Simulation summary

We ran BEEF-vdW on rev-vdW-DF2 geometries on an ordered monolayer of the alkyne C6H10 (R-C≡CH → RCC* + ½ H2, R = butyl) on bare Cu(111) (4.55 molecules per nm², 1 per cell) (remark: not checked against measurements) and found that its monolayer formation energy per molecule from the uncoated substrate and the vapor (negative values favorable) is -0.50 eV and its substrate workfunction (WF) before SAM deposition is 4.98 eV.
When an ordered monolayer of the phosphonic acid C18H39O3P (R-PO(OH)2 → RPO3H* + H*, R = octadecyl, H* on a surface anion) on pristine (101) face of TiO2 in the anatase structure (2.58 molecules/nm², 1 per cell) is calculated with optB88-vdW on rev-vdW-DF2 geometries (remark: not checked against measurements), the monolayer formation energy per molecule from the uncoated substrate and the vapor (negative values favorable) is -4.43 eV.